First-principles data

## Mo(110), with half a layer of O in threefold hollows (2×1), surface O atom (bonded to 3 Mo, and to Ta of the adsorbate; 0.3 Å above the adsorbate-free surface's top heavy atom) beside intact adsorbed TaCl5, coverage 0.89 per nm²
r²SCAN+rVV10 results
remark: at best metastable, as a reacted form is lower
distance from O to its nearest bonded Mo neighbour: 2.13 Å
max. O-Mo bond distance: 2.25 Å
oxygen–tantalum bond distance to the adsorbate: 1.96 Å